We ran DFT-PBEsol on a (010) film of NaO2 (about 8 Å thick, with N for the outermost O) and found that its work function is 4.1 eV.